Calculated properties

With PBEsol, we obtain for arsenic at the silicon position (site 2 of 3) in GeSi6 (space group I41/amd) (doped with 8.33% arsenic) a computed HOMO-LUMO gap of 0.000 eV.
With optB88-vdW, we obtain for Sc3Al3SiN5 (space group Cm) (middle pair) a computed HOMO-LUMO gap of 0.000 eV.
Calculations on bromine at the selenium position in Cd2Hg2SeTe3 (space group Pm) (doped with 25% bromine) with MS0 yield a computed HOMO-LUMO gap of 0.000 eV.
Calculations on Ag substituting for Cd in CdGeN2 (space group I-42d) (6.25% Ag) with HSE12s yield a computed HOMO-LUMO gap of 1.329 eV, a net spin magnetisation per cell of 1 μB and a maximum atom-resolved spin moment of 0.334 μB.
Calculations on MgV2ZrO6 (space group R3) with HSE06 yield a computed HOMO-LUMO gap of 2.250 eV and a maximum atom-resolved spin moment of 1.664 μB.
With r2SCAN, we obtain for Nb4AsP3 (space group Pc) (remark: doubtful) a computed HOMO-LUMO gap of 0.151 eV.
With PBEsol, we obtain for a neutral phosphorus monovacancy (site 3 of 6) in ordered Ta0.375Nb0.625P (space group Amm2) (32 atoms per supercell) a computed HOMO-LUMO gap of 0.000 eV.
With HSE06@PBE, we obtain for nitrogen at the oxygen position (1-fold site) in MoPO5 (space group P4/n) (doped with 10% nitrogen) a computed HOMO-LUMO gap of 2.024 eV, a net spin magnetisation per cell of 1 μB and a maximum atom-resolved spin moment of 0.781 μB.
With HISS, we obtain for germanium at the indium position in TaRu2In (space group P4/mmm) (1-in-8 replacement) (remark: doubtful: the moment doesn't fit the electron count, so bands are partly filled on this k-mesh) a computed HOMO-LUMO gap of 0.000 eV, a net spin magnetisation per cell of 1.5 μB and a maximum atom-resolved spin moment of 0.172 μB.
Calculations on As substituting for P (next to 4 Al) in GaAl5N4P2 (space group P3m1) (1 in 8) with MS1 yield a computed HOMO-LUMO gap of 0.000 eV.
With RS-DDH, we obtain for beryllium at the nitrogen position in AgNCO (space group P21/m) (1-in-12 replacement) a computed HOMO-LUMO gap of 2.268 eV, a net spin magnetisation per cell of 1 μB and a maximum atom-resolved spin moment of 0.089 μB.
Calculations on a neutral antimony monovacancy (site 2 of 4) in ordered GaAs0.125Sb0.875 (space group Amm2) (32 atoms per supercell) with PBEsol yield a computed HOMO-LUMO gap of 0.000 eV.
With optB86b-vdW+SOC, we obtain for Cr substituting for Ge in Ge (space group P-3m1) (1 in 36) (remark: doubtful: the moment doesn't fit the electron count, so bands are partly filled on this k-mesh) a computed HOMO-LUMO gap of 0.000 eV.
With HSE06, we obtain for ordered In0.875Ga0.125Te (space group C2) a computed HOMO-LUMO gap of 0.000 eV.
Calculations on niobium at the silicon position in tetragonal silicon disulfide (1-in-8 replacement) with mBEEF yield a computed HOMO-LUMO gap of 0.991 eV.
With r2SCANh, we obtain for a substitutional cobalt impurity (site 1 of 2) in graphite (carbon) (space group P63/mmc) (doped with 2.08% cobalt) a computed HOMO-LUMO gap of 0.000 eV.
Calculations on a neutral Ge interstitial in Ge8S3Se5 (space group P1) (32-atom cell) with LDA yield a computed HOMO-LUMO gap of 0.000 eV.
With PBEsol, we obtain for a neutral F vacancy (next to 1 Mn) in LaMnF5 (space group C2/c) (28-atom cell) (remark: not the ground state) a computed HOMO-LUMO gap of 0.961 eV.
Calculations on In3Ga6As8Te (space group R3m) (pair in the far arrangement) with LDA yield a computed HOMO-LUMO gap of 0.000 eV.
With HSE06, we obtain for In2Ga2AsSb3 (space group Pm) a computed HOMO-LUMO gap of 0.015 eV.
With LDA, we obtain for hydrogen at the oxygen position (site 3 of 4) in dilead molybdate (space group C2/m) (1-in-20 replacement) a computed HOMO-LUMO gap of 0.439 eV.
Calculations on a neutral germanium monovacancy (site 4 of 7) in SnSi6Ge7 (space group Cm) (42 atoms per supercell) with HSE06 yield a computed HOMO-LUMO gap of 0.000 eV.
With PBEsol, we obtain for O substituting for F (site 1 of 3) in ZnInF5 (space group C2/c) (1 in 20) a computed HOMO-LUMO gap of 0.152 eV.
With r2SCAN-L, we obtain for In8P3As5 (space group R3m) a computed HOMO-LUMO gap of 0.178 eV.
Calculations on phosphorus at the silicon position (site 2 of 3) in ordered Ge1.5Si1.5C4 (space group R3m) (doped with 16.7% phosphorus) with GFN1-xTB (tight binding) yield a computed HOMO-LUMO gap of 0.000 eV.
Calculations on lead at the antimony position in In3SbTe6 (space group P21/m) (1-in-4 replacement) with HSE06+D3(BJ) yield a computed HOMO-LUMO gap of 0.000 eV.
With PBEsol, we obtain for a neutral potassium monovacancy (19-fold site) in KGa3 (space group F222) (24 atoms per supercell) a computed HOMO-LUMO gap of 0.000 eV.
With r2SCAN+rVV10, we obtain for neutral interstitial lithium in PbGe2Br6 (space group R-3m) (36 atoms per supercell) a computed HOMO-LUMO gap of 0.000 eV.
With HSE06, we obtain for As substituting for N (site 7 of 8) in YSc4Al3N8 (space group R3m) (12.5% As) a computed HOMO-LUMO gap of 0.000 eV.
With HISS, we obtain for InCu3Ga4O8 (space group Pmm2) a computed HOMO-LUMO gap of 0.000 eV.
Calculations on a neutral oxygen monovacancy (4-fold site) in CaPdO3 (space group Cmcm) (30 atoms per supercell) with PBEsol yield a computed HOMO-LUMO gap of 0.102 eV.
With HSE06, we obtain for neutral interstitial hydrogen in Ba2RuN2 (space group I4/mmm) (25 atoms per supercell) a computed HOMO-LUMO gap of 0.000 eV.